First-principles data

Formula & Symmetry & Case & Theory & Remark & Result \\
\hline
gamma-InSe & R3m & - & PBE+D3(BJ) & - & average volume per atom 29.4 Å³/atom \\
NaBiSn₂O₆ & P4mm, No. 99 & external pressure of 4.5 GPa & r2SCAN & - & a-axis lattice constant 5.692 Å; length of lattice vector c 4.045 Å; density 7.164 g cm⁻³; mean nearest-neighbor separation 2.089 Å; shortest Na nearest-neighbour distance 2.578 Å; largest Na–ligand distance in the first coordination shell 2.872 Å \\
ordered Ge₀.₂₅Si₀.₇₅ & P4̄m2, No. 115 & biaxially strained by +3% in the (100) plane & GW (G0W0 from PBEsol) & - & computed lowest direct band-gap energy E_dir 0.816 eV \\
Ag2TaNbO6 & R3 & -2% biaxial strain in the (0001) plane & r2SCAN & - & computed lowest direct band-gap energy E_dir 1.772 eV \\
InGaAlAs₃ & P3m1, No. 156 & - & r2SCAN & - & computed band gap 0.60 eV \\
InGaNSb & R3m, No. 160 & - & PBE & - & a-axis lattice constant 3.944 Å; length of lattice vector c 20.04 Å; density 5.910 g cm⁻³; mean nearest-neighbor separation 2.212 Å; shortest N nearest-neighbour distance 1.950 Å; largest N–ligand distance in the first coordination shell 1.950 Å \\
SnWO₅ & Amm2, No. 38 & - & LDA & - & heat of formation -2.12 eV atom⁻¹ \\
PtPdF₈ & C2, No. 5 & +0.5% [100] uniaxial strain & PBE & doubtful: the k-points may have missed a band edge, or a crossing of bands & conduction-band effective mass 3.92 m₀ \\